Computed values

- α-cristobalite SiO2(101) with 4.9 single silanols per nm², reaction O-Hf(NEt2)3* + NH3 → O-Hf(NH2)(NEt2)2* + HNEt2 (co-reactant's ligand exchange; following O-H* + Hf(NEt2)4 → O-Hf(NEt2)3* + HNEt2; the grafted Hf is bonded to one O and one OH of the surface), 1.63 nm² cell: transition-state theory on HSE06-D3(BJ)//r2SCAN+rVV10 (remark: r2SCAN+rVV10 missed its lab check on barriers; a higher saddle may lie on the way; a lower path may exist) log rate (base 10, s⁻¹ per free site) with the gas at 1 Torr as the initial state, at 100 °C -3.6, log rate (base 10, s⁻¹ per free site) with the gas at 1 Torr as the initial state, at 200 °C -2.4, log rate (base 10, s⁻¹ per free site) with the gas at 1 Torr as the initial state, at 300 °C -1.6, log rate (base 10, s⁻¹ per free site) with the gas at 1 Torr as the initial state, at 400 °C -1.1, log10[k(100 °C)/s⁻¹], starting from the adsorbed state -0.9, log10[k(200 °C)/s⁻¹], starting from the adsorbed state 1.9